DFT results

When Si on B's site next to a vacancy of B in h-BN (P63/mmc) (at the measured lattice, charge -3, spin 1/2, about C1 symmetry, nucleus: N with 3 B at 1.44 to 1.47 Å, 3.27 Å from the atom with the most spin) is calculated with HSE06, the ¹⁴N isotropic hyperfine coupling constant is 6.12 MHz, the ¹⁴N anisotropic hyperfine constant b (A∥ = a + 2b) is 1.29 MHz, the e²Qq/h (¹⁴N) is -0.18 MHz, the electric field gradient asymmetry parameter is 0.06, the Voronoi atomic spin population ρ is 0.032 electrons and the spin-up minus spin-down s occupation in the atom's PAW sphere is 0.002 electrons. We ran PBEsol on HSE06 geometries on antimony substituting for nitrogen (Sb_N) in 2H-aluminum nitride (charge -1, spin 1/2, about Cs symmetry, nucleus: N with 4 Al at 1.86 to 1.93 Å, 1.93 Å from the atom with the most spin) and found that its ¹⁴N isotropic hyperfine coupling constant is 27.2 MHz, its ¹⁴N anisotropic hyperfine constant b (A∥ = a + 2b) is 1.09 MHz, its e²Qq/h (¹⁴N) is -0.72 MHz and its Voronoi atomic spin population ρ is 0.034 electrons. When B on C's site next to N on C's site in C (Fd-3m) (charge -1, spin 1/2, about Cs symmetry, nucleus: N with 2 C at 1.45 Å and 1 B at 1.52 Å, part of the defect, 2.0 Å from the atom with the most spin) is calculated with DD-PBE0 on HSE06 geometries, the ¹⁴N isotropic hyperfine coupling constant is 92.4 MHz, the ¹⁴N anisotropic hyperfine constant b (A∥ = a + 2b) is 12.0 MHz, the e²Qq/h (¹⁴N) is -4.06 MHz and the Voronoi atomic spin population ρ is 0.210 electrons. When a fluorine–germanium defect pair (Fᵢ–Ge_Ga) in hexagonal gallium(III) nitride (charge +1, spin 1/2, about C1 symmetry, nucleus: N with 3 Ga at 1.89 to 1.95 Å and 1 F at 2.15 Å, with the most spin) is calculated with DD-PBE0 on HSE06 geometries (remark: this charge is never the stable one), the ¹⁴N isotropic hyperfine coupling constant is 29.4 MHz, the ¹⁴N anisotropic hyperfine constant b (A∥ = a + 2b) is 38.5 MHz, the e²Qq/h (¹⁴N) is 3.95 MHz and the Voronoi atomic spin population ρ is 0.791 electrons. We ran r²SCAN on HSE06 geometries on cadmium substituting for silicon (Cd_Si) in beta-silicon nitride (charge 0, spin 1, about Cs symmetry, nucleus: N with 3 Si at 1.72 to 1.73 Å, 4.8 Å from the atom with the most spin, mean of 2 alike) (remark: in a test radical the isotropic part was over 25% off the all-electron value) and found that its ¹⁴N isotropic hyperfine coupling constant is 2.07 MHz and its ¹⁴N anisotropic hyperfine constant b (A∥ = a + 2b) is 1.72 MHz.